crystal	space group	system	functional	calculated smallest direct gap [eV]	median energy of the optical transitions [eV]
Ca₂AuO₂I	R3̄m	+1.5% (101̄0) biaxial strain, out-of-plane dimension fixed	HSE	3.639	7.732